BeAg2SiTe3S (P1) was studied in PBEsol, where its hole mass (harmonic mean over directions) equals 0.231 m_e, its shear modulus (Hill average) equals 20.56 GPa, its Young's modulus (Hill average) equals 55.12 GPa, its Poisson's ratio (Hill average) equals 0.340 and its longitudinal speed of sound in a polycrystal equals 3.898 km/s.

Within MGGAC, Y3GaSe2 (Immm) is found to have a density of states within about 0.4 eV of the Fermi level of 0.216 states/eV per atom.

Within PBEsol, PdAu2Zn5 (I4/mmm) (under an applied pressure of 12 GPa) is found to have a volume of 13.6 Å³ per atom.

Within PBEsol, TcCuF6 (R-3) (-0.75% biaxial strain in the (0001) plane) is found to have an energy relative to the unstrained cell of 0.415 meV/atom and a mean in-plane stress, positive in tension of -0.302 GPa.

TaNb4N5 (R-3m) (under an applied pressure of 1.5 GPa) was studied in r2SCAN, where its volume equals 10.7 Å³ per atom.

Co3Pb2Al (I4/mmm) was studied in PET-OMat-S (machine-learned potential), where its formation energy equals 0.32 eV per atom.

Zr2TiVS8 (P-3m1) (under an applied pressure of 2 GPa) was studied in r²SCAN+D3(BJ), where its largest spin moment on one atom equals 1.302 μB.

Au2TeBr6 (R-3) was studied in r²SCAN+D3(BJ), where its lowest optical phonon at the zone centre (negative if imaginary) equals 28.47 cm⁻¹.

Within rev-vdW-DF2, NbF5 (P4/n) (under an applied pressure of 1.5 GPa) is found to have a mean electron effective mass of 2.89 electron masses.

Within r2SCAN, KSnP (P63mc) is found to have a calculated band gap of 1.19 eV.

Within r2SCAN, Pb2IrBiO6 (R-3) is found to have an elastic Debye temperature of 284.2 K.

Within HSE06, Cs2Ca2H2Cl3F (Cmcm) is found to have an energy relative to the Fmmm order of -1.922 meV/atom.

Sr2VO3 (C2/m) was studied in HISS, where its volume equals 14.2 Å³ per atom.

Within r²SCANh, SrCaO2 (R-3m) ((0001) biaxial strain, ε = +1%) is found to have a calculated smallest direct gap of 4.958 eV.

Within r2SCAN, MgZnS2 (Pmc21) (-1.2% uniaxial strain along [010]) is found to have a calculated band gap of 3.28 eV.

wurtz-stannite MgCu2SiS4 was studied in HSE06, where its calculated band gap equals 3.10 eV. Experimentally, it has a band gap of 3.2 eV (orthorhombic).

Pb2SnZnS4 (Pm) (under an applied pressure of 2 GPa) was studied in HSE06, where its calculated smallest direct gap equals 2.116 eV and its hole mass (harmonic mean over directions) equals 0.486 m_e.

Within WC, Zr8In4GaSn3 (I4/mmm) is found to have a calculated band gap of 0.00 eV.

stannite Cu2ZnSiTe4 was studied in r2SCAN, where its volume equals 26.6 Å³ per atom.

Sn2GeSiO8 (I-4) was studied in SevenNet-0 (machine-learned potential), where its volume equals 10.5 Å³ per atom.

Tl2GeSe3 (P-1) (-0.75% biaxial strain in the (001) plane) was studied in r2SCAN, where its volume equals 30.1 Å³ per atom.

Within r2SCAN, In6S7 (P21/m) ((001) biaxial strain, ε = -0.75%) is found to have a longest distance from In to its first shell of neighbours of 3.078 Å and a strain normal to the (001) plane of 0.726 %.

Cs4Pd2Te3Se (Cmc21) (Cm-ordered, unlike-pair fraction 50%) was studied in r²SCAN+rVV10, where its formation energy equals -1.00 eV per atom.

CsRb3Pd2H8 (P-4) (at 1 GPa) was studied in HSEsol, where its calculated band gap equals 4.24 eV.